r2SCAN gives Al4In2N5As (P1, #1) an Al–neighbour distance averaged over the 3 closest atoms of 1.918 Å.